DFT results

compound  space group  case  method  remark  result
single Mo adatom on 1 ML pseudomorphic Zn/Cu(100)  -  -  RPBE  not checked against measurements; the adatom is metastable, as it's lower once it enters or rearranges the surface; the adatom is partly embedded, or the surface buckles under it; probably depends on the cell's size; the added element's arrangement is assumed  adatom–surface atom exchange barrier, E_ex 0.402 eV
two-atom system of uncharged H and Ni in free space  -  lowest potential curve found, separated-atom asymptote set to zero  scalar-relativistic MP2  not checked against measurements  interaction energy ΔE_int at 0.05 Å 5569.5 eV; interaction energy ΔE_int at 0.07 Å 3513.3 eV; interaction energy ΔE_int at 0.1 Å 2072.9 eV; interaction energy ΔE_int at 0.125 Å 1458.5 eV; interaction energy ΔE_int at 0.15 Å 1077.1 eV; interaction energy ΔE_int at 0.2 Å 635.8 eV
the reaction TiBr4* → TiBr3* + Br* on Si-terminated C54-TiSi2(111)  -  -  rev-vdW-DF2  this method missed its lab check  activation energy from the adsorbed reactant 0.22 eV; energy of the activated complex relative to the reactant in the gas phase -0.77 eV
bare amorphous InGaZnO4  -  surface Zn atom (bonded to 3 O, and to O of the adsorbate; 0.7 Å below the adsorbate-free surface's top heavy atom; one of 3 alike) beside reacted Si(OEt)4 (split into C6H15O3Si (on O and Zn) and C2H5O (on Zn)), coverage 0.86 per nm²  HSE06 ΔSCF on r2SCAN+rVV10 geometries  its lab check passed, but had no case like this; one small patch, and a learned potential made the glass; other products may be lower  XPS chemical shift of Zn 2p3/2 from the substrate component 0.46 eV
α-Al2O3  R-3c  Ge on Al's site, charge 0, spin 1/2, about C3 symmetry, nucleus: Al with 6 O at 1.84 to 1.99 Å, 3.46 Å from the atom with the most spin, mean of 3 alike  r2SCAN on HSE06 geometries  this charge is never the stable one; the isotropic part lacks core polarization  isotropic component of the aluminum-27 hyperfine interaction 3.32 MHz; axial hyperfine coupling constant b of ²⁷Al with A∥ = a + 2b 0.71 MHz
hydroxylated m-ZrO2(-111) with 4.5 × 10¹⁴ bridging OH/cm²  -  H2 adsorbed on a full inhibitor layer of aniline (bound by aniline + OH* → C6H6N* + H2O; 2.3 per nm²), A = 1.33 nm² per cell  r2SCAN+rVV10  -  nearest molecule-to-surface H-H distance 2.31 Å; Bader charge of the adsorbate 0.00 e
alpha-quartz SiO2  P3221  interstitial F next to interstitial H, net spin 1 μB at charge +1 and 0 μB at charge 0, in a metastable form at charge 0  r2SCAN + one-dimensional multiphonon theory with HSE06 coupling  one charge would lose its carrier to a band; from an extrapolated curve; such values missed their lab check badly, and real capture can be far faster  direct multiphonon hole capture cross-section at 300 K, charge state 0 1e-21 cm²
gaseous PCl  -  name: phosphorus monochloride  ωB97M-V//ωB97X-D3(BJ)  not checked against measurements  vertical IE 9.18 eV; adiabatic ionisation energy 9.03 eV; vertical first electron affinity 1.01 eV; adiabatic electron affinity (AEA) 1.18 eV; negative-ion vertical detachment energy 1.31 eV
amorphous In-Ga-Zn-O (In:Ga:Zn = 1:1:4)  -  O atom (neighbours Ga at 1.89 Å (which has 4 O), Zn at 1.96 Å (4 O), Zn at 2.04 Å (4 O), Zn at 2.09 Å (5 O); 2.46 Å from the defect) at an O vacancy (charge +2; the missing O was bonded to 1 In and 3 Zn; nearest metals Zn at 2.0 Å, Zn at 2.3 Å, In at 2.4 Å, Zn at 2.6 Å and Zn at 3.3 Å), broadened by 1 eV, energy scale aligned to the experimental peak of ZnO  r2SCAN with a full core hole  such values missed their lab check; a learned potential made the glass  rising-edge energy at 0.25 Mb in the O K-edge absorption spectrum 532.34 eV; intensity-weighted mean energy of the O K-edge absorption (528–548 eV) 538.50 eV; O K-edge XAS peak position (1st of 2 peaks) 535.5 eV; position of the 2nd of 2 oxygen K-edge absorption peaks 543.3 eV
e + WOCl4(OH2) → O + WCl4(OH2)+ + 2e (dissociative ionization, gas phase)  -  -  B2GP-PLYP-D3(BJ)//ωB97X-D3(BJ)  not checked against measurements  thermochemical reaction threshold ΔE(0 K) 13.88 eV
wurtzite GaN doped with 41.7% Sc on the cation sites  -  (0001) layer biaxially strained by 0%, one quasi-random Ga28Sc20N48 structure, one polar domain  GGA-PBEsol  the same calculation in r2SCAN+rVV10 missed its lab check  substrate-clamped piezoelectric constant d33,f in the out-of-plane direction 10.27 pm/V
the gas-phase dissociative ionization e⁻ + InClI2 → InI2 + Cl⁺ + 2 e⁻  -  -  B2GP-PLYP-D3(BJ)//ωB97X-D3(BJ)  not checked against measurements  thermochemical reaction threshold ΔE(0 K) 16.41 eV
N in place of one Al atom 4.0 Å below the Al-terminated Al3Ta(110) surface  -  N relaxes off the site  r2SCAN+rVV10 on rescaled rev-vdW-DF2 geometries  the same calculation in rev-vdW-DF2 missed its lab check on pure metals  E_form(N_Al) with respect to NH3(g) − 3/2 H2(g) and solid Al 2.10 eV
gas-phase formation of TiHBr3 and SiH3SiH2Br from TiBr4 and Si2H6 via ligand exchange  -  -  ωB97M-V//ωB97X-D3(BJ)  -  κ_Eckart (highest TS, 100 °C) 1; κ_Eckart (highest TS, 200 °C) 1; κ_Eckart (highest TS, 300 °C) 1; κ_Eckart (highest TS, 400 °C) 1
e + CuHF → F + CuH+ + 2e (dissociative ionization, gas phase)  -  -  CCSD(T)//ωB97X-D3(BJ)  not checked against measurements  thermochemical reaction threshold ΔE(0 K) 12.81 eV
two-atom system of uncharged Ne and Lu in free space  -  lowest potential curve found, separated-atom asymptote set to zero  scalar-relativistic MP2  not checked against measurements  interaction energy ΔE_int at 0.6 Å 560.4 eV; interaction energy ΔE_int at 0.7 Å 315.0 eV; interaction energy ΔE_int at 0.8 Å 185.3 eV; interaction energy ΔE_int at 1 Å 74.37 eV; interaction energy ΔE_int at 1.1 Å 48.78 eV; interaction energy ΔE_int at 1.2 Å 32.06 eV
Si(100)-(2×1), with one F on each dimer atom  -  etch step F2(g) → F (on a further Si and a further Si) + F (on a further Si), with the surface's Si-Si parted (the first reaction of F2 near the Si-O back bond of (*O)2(*SiF)SiF; O inserted in two of its back bonds), 1.18 nm² cell  r2SCAN+rVV10  the saddle may be that of another motion  scissile F–F bond length in the transition-state geometry 1.41 Å
HO2⁻ binding to [Bi(H2O)8]³⁺ in water to give [Bi(H2O2)(OH)(H2O)4]²⁺ with release of 3 H2O  -  ligand, in any protonation state: peroxide  LC-ωPBE-D3(BJ)/SMD//B3LYP-D4 with no outer waters  the same calculation in ωB97M-V/SMD missed its lab check; the method's mean absolute error on like measurements is 8.8 log units  binding constant expressed as log10 K at 25 °C 19.0
clean NiSi(010) (Pnma setting, b the shortest axis)  -  surface Ni atom (bonded to 4 Si, and to 2 C of the adsorbate; 0.2 Å above the adsorbate-free surface's top heavy atom) beside intact adsorbed CoCp(CO)2, adsorbed at an areal density of 0.89/nm²  r2SCAN on r2SCAN+rVV10 geometries  the thin slab distorts; the surface is metastable, as it has a lower form; partly dissociated, with a bond stretched by over 18%; a bond of the surface opens  Bader atomic charge q(Ni) in the electronic ground state -0.31 e; Ni Bader charge (core-hole state, incl. hole charge) 0.04 e
gaseous TaMe2⁺  -  triplet, cation of: dimethyltantalum  B2GP-PLYP-D3(BJ)//ωB97X-D3(BJ)  the singlet is spin-contaminated, so the true gap is probably about twice this  E_el(S = 0) − E_el(S = 1) 0.14 eV
amorphous In-Ga-Zn-O (In:Ga:Zn = 5:1:6)  -  O atom (bonded to 4 In; to 3 In and 1 Zn without the defect; 3.39 Å from the defect) at an O vacancy holding one H (charge -1; as H on metal; the missing O was bonded to 2 In and 2 Zn; nearest metals In at 1.6 Å, In at 1.9 Å, In at 2.5 Å, Zn at 2.5 Å and Zn at 2.8 Å)  r²SCAN  such values missed their lab check; a learned potential made the glass; it may ionize in a larger cell; metals trap two of the electrons, and in HSE06 such forms are almost never as stable as charge +1; includes a lasting rearrangement of the glass  ¹⁷O QCC (C_Q) -2.54 MHz; asymmetry parameter of the nuclear quadrupole interaction 0.10
β-silicon nitride  -  O–O complex (O_N–O_N), charge 0, on the N site with 3 Si at 1.73 to 1.74 Å, atom: O with 2 Si at 1.61 to 1.62 Å, part of the defect  HSE06 ΔSCF on r2SCAN geometries  such values missed their lab check  O 1s core-level binding energy shift relative to substitutional O on the N site in charge state +1 -2.61 eV
electron-impact ion-pair formation from gas-phase MoOF3 giving MoOF2⁺ and F⁻  -  -  r2SCAN-D4//ωB97X-D3(BJ)  not checked against measurements  thermochemical reaction threshold ΔE(0 K) 10.89 eV
protonation of adsorbed acac by H2O* to form Hacac* and OH* on Rh(111)  -  Hacac: acetylacetone (enol), acac: acetylacetonate  optB88-vdW//rev-vdW-DF2  the same calculation in rev-vdW-DF2 missed its lab check; the saddle is mainly another motion than the bond's breaking  activation energy relative to the separately adsorbed reactants 0.28 eV